Computed values

According to r²SCAN, Ti on Ta's site in a stack of amorphous Ta2O5 between TiN(001) electrodes with 5.2 more O per nm² (2.6 Å from the electrode's outer plane at interface 1, at a site bonded to 1 N + 6 O, 8.6×10¹³ per cm²) (remark: one site in one model; not checked against measurements) has a formation energy at the electrode's Fermi level (against hcp Ti and bcc Ta) of -0.17 eV.
At the r²SCAN level, an O atom (bonded to 2 In and 2 Ga; to 2 In and 1 Ga without the defect; 3.68 Å from the defect) at interstitial H (charge -1; as H on metal; nearest metals In at 1.8 Å, In at 2.0 Å, Ga at 2.4 Å, Ga at 3.3 Å and Ga at 3.6 Å) in amorphous oxide of In and Ga in the atomic ratio 2:1 (remark: not checked against measurements; a learned potential made the glass; usually not the lowest form at this charge; without the cell's charged background, about 0.2 eV higher per unit of positive charge; with the core hole its sign may differ) shows an initial-state O 1s core-level shift (CLS) from the mean O binding energy in the defect-free film of 0.84 eV and an O 1s BE shift (initial state only, same atom, defective minus pristine) of 0.78 eV.
According to r²SCAN, Y on Hf's site next to interstitial Cu in monoclinic HfO2 (space group P21/c) (charge +2) has a mean Bader charge on 2 O atoms at 1.4 Å from the defect centre of -1.17 e, a net Bader charge of one oxygen atom located 2.3 Å from the centre of the defect of -1.36 e, a net Bader charge of one oxygen atom located 2.6 Å from the centre of the defect of -1.31 e, a net Bader charge of one hafnium atom located 2.8 Å from the centre of the defect of 2.61 e, a net Bader charge of one oxygen atom located 2.8 Å from the centre of the defect of -1.37 e and a net Bader charge of one oxygen atom located 3.0 Å from the centre of the defect of -1.36 e.
According to r²SCAN, a vacant O site (VO) in theta-aluminium oxide (on the O site with 3 Al neighbours at a mean 1.83 Å, net spin 0 μB at charge +2 and 1 μB at charge +1) (remark: one charge is never the lowest (negative U); one vibration describes it poorly; from an extrapolated curve; such barriers missed their lab check, and real ones can be far lower) has a classical activation energy for electron capture at charge +2, from the CC diagram of 0.24 eV.
At the r²SCAN-D4//ωB97X-D3(BJ) level, the product complex (PC) for WH3Br2 + H2 → WH4Br + HBr (protolysis, gas phase) (doublet) (remark: not checked against measurements; strong spin-orbit coupling is left out) shows an enthalpy relative to the separated reactants at 298 K of 114.0 kJ mol⁻¹.
According to LAK ΔSCF on r²SCAN geometries, a Zn atom (neighbours O at 1.93, 2.04, 2.13 and 2.45 Å; H at 1.68 Å; nearest metal Ga at 2.86 Å; 1.68 Å from the defect) at interstitial H (charge -1; as H on metal; nearest metals Zn at 1.7 Å, Ga at 1.8 Å, Zn at 3.1 Å, Zn at 3.2 Å and Ga at 3.2 Å) in amorphous oxide of Ga and Zn in the atomic ratio 1:1 (remark: not checked against measurements; a learned potential made the glass; usually not the lowest form at this charge; without the cell's charged background, about 0.2 eV higher per unit of positive charge) has a Zn 2p BE shift vs. mean Zn BE of the defect-free film of -0.51 eV.
According to RPBE, lateral S diffusion within the coincidence-lattice interface of Cu(111) on N-terminated TiN(111) (matched at 4:3 surface cells, rotated by 30°, TiN strained by -2.4% and -2.4%) (remark: the same calculation in r2SCAN missed its lab check; an idealized interface) has a sum of migration energy along [-101] and any defect formation energy of 0.13 eV, a sum of migration energy along [1-21] and any defect formation energy of 0.13 eV, an activation energy difference relative to bulk diffusion, along the easiest direction of -1.15 eV and a ΔQ + E_seg for the direction of lowest activation energy, with ΔQ = Qgb − Q_bulk of -1.33 eV.
At the r²SCAN level, Be interstitial migration in zirconium orthosilicate (space group I41/amd) (path: the lowest for long-range travel along one line, charge +2) (remark: not checked against measurements) shows an Em(ΔV/V0 = -1.5%, hydrostatic strain) of 0.376 eV, an Em(ΔV/V0 = +1.5%, hydrostatic strain) of 0.349 eV, a migration energy at -2% biaxial strain in the (001) plane of 0.423 eV, a migration energy at +2% biaxial strain in the (001) plane of 0.305 eV, an Em under [100] uniaxial stress at -1% strain (most favourable orientation) of 0.371 eV and an Em under [100] uniaxial stress at +1% strain (most favourable orientation) of 0.346 eV.
According to r²SCAN+rVV10//rev-vdW-DF2, Si2Cl6 decomposition (Si2Cl6* → 2 SiCl3*) on Si-terminated tetragonal MoSi2(112) predosed with 4.8 Br per nm² (1.24 nm² cell) (remark: the same calculation in rev-vdW-DF2 missed its lab check on clean surfaces' barriers; the surface itself rearranges; the layer rearranges into a higher form than its reference, and a lower one may exist; the barrier may be too low, as DFT didn't follow the whole path; DFT didn't follow the whole path) has an Ea from the adsorbed reactant of 2.54 eV and an apparent activation energy relative to the gas-phase reactant of 2.12 eV.
According to GGA-PBEsol, the band of the rock of NH2 bonded to Hf (the lower in wavenumber of 2 such; 2 modes per cell) at the reacting site before the step N-H* + N-Hf(NH2)3* → (N)2Hf(NH2)2* + NH3 (earlier: HfCl4 binds at N-H and loses Cl as HCl, then NH3 replaces the grafted group's Cl with NH2, releasing HCl (three times)) on NH2/H-terminated AlN(10-10) (one NH2 on each surface Al, one H on each surface N) (0.9 nm² cell) (remark: not checked against measurements; another conformer than in r2SCAN+rVV10; less sure, as it couples to atoms that were held) has an IR band intensity per simulation cell (electric field along the surface normal) of 1.6 km/mol.
At the rev-vdW-DF2 level, P/Pd(100) (1.6 P atoms/nm², most stable site) shows a P height above the topmost atoms of the clean surface of 0.67 Å, a d_min(P–Pd) of 2.22 Å and a Bader charge of the phosphorus atom of 0.37 e.
According to HSE06, Pt on Si's site with added H near the interface of SiO2 on Si0.75Ge0.25(001) strained to Si (3.4 Å into the Si0.75Ge0.25 from interface 1) (remark: one site in one model; not checked against measurements) has a binding energy relative to an isolated H atom with the Fermi level at the conduction band minimum of Si0.75Ge0.25 (positive = bound) of 2.63 eV.
According to HSE06 on r²SCAN geometries, a Ga atom (bonded to 4 O; 3.89 Å from the defect) at an O vacancy (charge +2; the missing O was bonded to 3 Ga; nearest metals Ga at 1.9 Å, Ga at 2.2 Å, Ga at 2.3 Å, Ga at 3.0 Å and Ga at 3.5 Å) in amorphous oxide of Ga and Zn in the atomic ratio 5:1 (remark: such values missed their lab check; a learned potential made the glass; the sign means little, as η is near 1) has a quadrupole interaction constant C_Q of the ⁷¹Ga nucleus of 16.9 MHz.
According to rev-vdW-DF2, a MoS2/MoS2/WS2 trilayer (bottom to top) with AbA BaB AcA stacking (sites lettered from the bottom, anions in capitals, strained to a common lattice) (remark: not checked against measurements; this method probably binds layers somewhat too strongly) has an Eb per interface of 22.62 meV/Å².
At the r²SCAN+rVV10 on rescaled rev-vdW-DF2 geometries level, Cl at a subsurface interstitial site of Mo(100) (1.3 Cl atoms/nm², most stable site 2.15 to 4.3 Å deep) (remark: the same calculation in rev-vdW-DF2 missed its lab check on pure metals; metastable, as a structure with a displaced host atom lies over 1 eV lower) shows a solution energy E_sol of Cl relative to HCl(g) − ½ H2(g) (E_sol < 0 exothermic) of 6.66 eV and an energy relative to the adsorbed state Cl* of 9.11 eV.
According to rev-vdW-DF2, an ordered monolayer of the phosphonic acid C18H39O3P (R-PO(OH)2 → RPO3H* + ½ H2, R = octadecyl) on bare Rh(111) (3.22 molecules per nm², 1 per cell) has a no. of gauche bonds in tails of 0 per cell, a mean count of surface attachment bonds of 2 per molecule and a mean molecule–substrate oxygen–rhodium bond distance of 2.13 Å.
According to RPBE//rev-vdW-DF2, the reaction CH3C(CH2)CH2* → tmm* + H* on Al-terminated Ni2Al3(10-11) (tmm: trimethylenemethane) has an Ea from the adsorbed reactant of 0.94 eV.
According to LDA, Ruddlesden-Popper Ba5Zr4O13 (stress-free, space group C2/c) (remark: this method missed its lab check; its symmetry isn't settled) has a calculated band gap of 3.22 eV.
At the r²SCAN level, an O atom (bonded to 1 In and 2 Ga; 3.07 Å from the defect) at interstitial H (charge -1; as H on metal; nearest metals In at 1.7 Å, Ga at 2.7 Å, In at 2.8 Å, Ga at 2.8 Å and Ga at 3.4 Å) in amorphous oxide of In and Ga in the atomic ratio 1:1 (remark: such values missed their lab check; a learned potential made the glass; usually not the lowest form at this charge) shows a C_Q(¹⁷O) of 5.52 MHz and a quadrupolar asymmetry parameter ηQ of 0.40.
According to r²SCAN, a free-standing 0.46 nm diameter [110] nanowire of Al2Sc (space group Fd-3m) (5 atoms per repeat, as Al3Sc2, 300 K, current along the wire) (remark: not checked against measurements; magnetic here, unlike the bulk, perhaps spuriously; gapped, so only thermal carriers conduct and the value is very unsure; a lower magnetic state may have been missed) has a G_ball of 0.0027 G₀, a ballistic conductance per unit area of 0.0013 ×10¹⁵ S/m², a ballistic conductance per unit area relative to bulk of 0.0023 and a conductivity relative to bulk at the same constant relaxation time of 0.0008.
At the optB88-vdW//rev-vdW-DF2 level, H elimination from SiH3N(C(CH3)(NCH(CH3)2))(CH(CH3)2)* on Ni/Si-terminated NiSi(010), lattice axes ordered b < a < c, yielding SiH2N(C(CH3)(NCH(CH3)2))(CH(CH3)2)* + H* (remark: the same calculation in rev-vdW-DF2 missed its lab check) shows an apparent activation energy relative to the gas-phase reactant of -2.17 eV.
At the RPBE//rev-vdW-DF2 level, Ru(acac)2(CO)2 adsorbed on Ru(10-15) precovered with 5.9 NH per nm² (1.69 nm² cell, acac: acetylacetonate) (remark: the same calculation in rev-vdW-DF2 missed its lab check on clean surfaces; an adsorbed state may be short-lived; the search may have missed a lower arrangement of the layer) shows a ΔΔE_ads vs. clean surface (positive = weaker binding) of 0.81 eV.
According to TASK, Si_Al point defect close to the interface of amorphous Al2O3 on amorphous SiO2 (4.9 Å into the amorphous Al2O3 from interface 2, at a site bonded to 5 O) (remark: one site in one model; one charge is only metastable; the glass itself may hold the carrier; includes a wider rearrangement of the stack; involves a charge at which the stack's own anions bond to each other; the same calculation in HSE06 missed its lab check) has a thermodynamic transition level ε(+3/+1) relative to the valence band maximum of amorphous Al2O3 of -0.86 eV.
According to PBE0-D3(BJ)/SMD//B3LYP-D4, the aqueous cleavage of the Si-N bond of Si(OH)3-NH2 (a cluster model of silicon nitride) by HF (2 further explicit waters, etchant at 1 mol/L, associative path) (remark: this method missed its lab check) has a Gibbs energy change ΔG for forming the prereaction complex from the separated reactants at 25 °C of -4.8 kJ mol⁻¹, a ΔG of TS1 for Si-F bond formation at 25 °C with respect to the separate reactants of 17.9 kJ mol⁻¹, a Gibbs free energy of the intermediate (adduct) relative to the separated reactants at 25 °C of -43.0 kJ mol⁻¹, a relative free energy of TS2 at 25 °C (Si-N cleavage, separated reactants taken as zero) of -19.2 kJ mol⁻¹ and a ΔGPC relative to isolated reactants (T = 25 °C) of -55.6 kJ mol⁻¹.
At the r²SCAN+rVV10 level, a T-phase (P42/nmc) Hf0.5Zr0.5O2 (101) film with 6 layers of metal ions and vacuum on both sides (indexed on a 3.6 × 3.6 × 5.2 Å cell, Hf and Zr in alternate planes, with 2 H2O taken up on each face, doped with 2 Gd for Hf and 1 O vacancy per 45 Å² cell, dopants in the outermost cation layer at the face with the higher vacuum level before doping) (remark: not checked against measurements) shows a mean effective co-ordination number of gadolinium of 6.8, an avg. bond length (Gd) of 2.320 Å, a mean QTAIM charge of Gd of 2.13 e, a smallest gadolinium–gadolinium spacing of 3.57 Å, a shortest Gd–vacancy distance d(Gd–V_O) of 2.00 Å and a mean change in the vectors of bonds distant from the dopant sites of 0.01 Å.
At the r²SCAN level, a Be–F defect pair (BeGa–FN) in gallium(III) nitride (charge -1, atom: Be with 1 F at 1.63 Å and 3 N at 1.75 to 1.82 Å, part of the defect) shows a net Bader charge on Be in the ground state of 1.72 e.
At the rev-vdW-DF2 level, interstitial F in the subsurface of Si/Ti-terminated TiSi(210) (axes b < c < a, 1.0 F atoms/nm², most stable site 2.15 to 4.3 Å deep) shows a F vib. freq. (fixed host, min. of 3 modes) of 323 1/cm, a median of the three fluorine vibration frequencies in the rigid-lattice approximation of 350 1/cm and a frequency ν of the stiffest of the three localized F modes with the host held fixed of 400 1/cm.
According to PBE0-D3(BJ)//ωB97X-D3(BJ), the gas-phase dissociative electron attachment e⁻ + Hf(NHtBu)(OMe)3 → Hf(OMe)3 + NHtBu⁻ (remark: not checked against measurements) has a thermodynamic threshold energy at 0 K of 3.55 eV.
At the r²SCAN level, a Ca–F defect pair (CaY–FO) in cubic yttrium(III) oxide (in its lowest form at each charge) (remark: not checked against measurements) shows a V_rel (q = -1, EF = VBM) of 4.9 Å3 and a trace of the relaxation volume tensor for q = -1, EF at the CBM of 0.5 Å3.
According to r²SCAN+rVV10 with HSE06 band edges + a hydrogenic model with r²SCAN's band mass, K at an interstitial site (K_{i}) in CdI2-type hafnium disulphide (remark: a lower state may be missing) has an ε(0/+1) − Ev of 1.83 eV and an Ec − ε(0/+1) of 0.02 eV.
At the ωB97M(2) with measured sublimation enthalpies and rev-vdW-DF2's formation energy of the solid level, the reaction 1/2 [ScBr3]2(g) + 4 SiHCl3(g) → ScSi(s) + 3 SiBrCl3(g) + 1/2 H2(g) + 3 HCl(g) (remark: the same calculation in ωB97M-V missed its lab check) shows a reaction enthalpy at 298 K of 3.64 eV.
At the HSE06 level, interstitial H in the GeO2/Ge(110) interface region (0.9 Å into the amorphous GeO2 from interface 2, bonded to 1 O at charge +1, bonded to 1 O at charge -1) (remark: one site in one model; the H stays a proton, with its electrons on the stack's own atoms; this method missed its lab check) shows an isotropic hyperfine coupling constant A_iso of the 73Ge nucleus with the most spin density, charge state 0 of -243.1 MHz.